Tc on Si's site in beta-Si3N4 [P63/m] (charge 0, spin 1/2, about Cs symmetry, nucleus: Tc with 4 N at 1.87 to 2.02 Å, part of the defect and with the most spin) was studied in PBEsol on HSE06 geometries (remark: transition-metal guests' couplings missed their lab check; the orbital term is left out, and may be large), where its isotropic ⁹⁹Tc hyperfine coupling a equals -199 MHz and its technetium-99 anisotropic hyperfine coupling b (A∥ = a + 2b) equals -117 MHz.